DFT results

| crystal | theory | remark | thermodynamic threshold (T = 0 K) [eV] |
|---|---|---|---|
| gas-phase dissociative electron attachment e⁻ + Ta(NtBu)(OH)3 → Ta(NtBu)(OH)2 + OH⁻ | r2SCAN-D4//ωB97X-D3(BJ) | not checked against measurements | 3.76 |